Y₅Al₂Te (I4/mcm, #140) was studied in r2SCAN, where its net spin moment (with spin-orbit coupling) equals 3.04 μB per formula unit.

Within r2SCAN, Hf₂Mn₇ (C2/m, #12) is found to have a net spin moment (with spin-orbit coupling) of 1.87 μB per formula unit.

Within r2SCAN+rVV10, Ba₆PtAs₂N (P2₁/c, #14) is found to have a net spin moment (with spin-orbit coupling) of 0.98 μB per formula unit.

La₈RuAu₂C (P-1, #2) was studied in r2SCAN, where its net spin moment (with spin-orbit coupling) equals 1.34 μB per formula unit.

V₄SnGeC₂ (P-6m2, #187) was studied in r2SCAN, where its net spin moment (with spin-orbit coupling) equals 0.49 μB per formula unit.

Ba₃Sr₆Pt (R-3m, #166) was studied in r2SCAN, where its net spin moment (with spin-orbit coupling) equals 1.38 μB per formula unit.

Within r2SCAN, Ca5Sn3O (I4/mcm) is found to have a net spin moment (with spin-orbit coupling) of 0.47 μB per formula unit.

Within r2SCAN, Ba₃Sr₃AuIn₂ (P-62m, #189) is found to have a net spin moment (with spin-orbit coupling) of 1.75 μB per formula unit.

BaSrAuAl (R3m, #160) was studied in r2SCAN+rVV10, where its net spin moment (with spin-orbit coupling) equals 0.55 μB per formula unit.

Within r2SCAN+rVV10, Ba8PdAu3 (R-3m) is found to have a net spin moment (with spin-orbit coupling) of 0.30 μB per formula unit.

Within r2SCAN, Zr2Rh3Sn2 (R3m) is found to have a net spin moment (with spin-orbit coupling) of 0.99 μB per formula unit.

Within r2SCAN+rVV10, La4Bi2N (P21/m) is found to have a net spin moment (with spin-orbit coupling) of 0.48 μB per formula unit.